DFT results

KCaBi intermetallic (#129), temperature: 300; DFT (PBEsol); lattice thermal conductivity along the most conductive direction at 300 K from the Boltzmann transport equation with PBEsol 1.20 W/(m·K); PBEsol Boltzmann-transport lattice thermal conductivity κl along the lowest-κ direction at 300 K 0.64 W/(m·K); PBEsol-BTE phonon thermal conductivity anisotropy factor (maximum/minimum) at T = 300 K 1.88; average lattice thermal conductivity of the isotopically pure crystal at 300 K (BTE, PBEsol) 1.03 W/(m·K); PBEsol-BTE average phonon linewidth normalized by frequency at 300 K 5.5 %; phonon mean free path at 50% cumulative lattice thermal conductivity at 300 K (BTE, PBEsol) 10.7 nm